Calculated properties

Within HSE06, near-interface W_Ga with added H in a-SiO2/a-InGaZnO4 (model 2) (d_int = 2.5 Å (in a-InGaZnO4, from interface #1)) (remark: one site in one model; one charge is only metastable; the glass itself may hold the carrier; the passivant doesn't stay bonded at the defect; includes a wider rearrangement of the stack; an unsure charge correction; its depth differs with its charge; this method missed its lab check) is found to have a +4/+3 CTL referenced to the VBM of amorphous InGaZnO4 of 3.23 eV, a +4/+2 CTL referenced to the VBM of amorphous InGaZnO4 of 2.78 eV and a +2/+1 CTL referenced to the VBM of amorphous InGaZnO4 of 3.05 eV.

a missing gallium atom with added H near the interface of amorphous Al2O3 on amorphous InGaZnO4 (d_int = 2.2 Å (in a-InGaZnO4, from interface #1)) was studied in HISS (remark: one site in one model; a metastable level in HSE06; the glass itself may hold the carrier; the passivant doesn't stay bonded at the defect; includes a wider rearrangement of the stack; an unsure charge correction; its depth differs with its charge; the same calculation in HSE06 missed its lab check), where its 0/-1 CTL referenced to the VBM of amorphous InGaZnO4 equals 2.81 eV.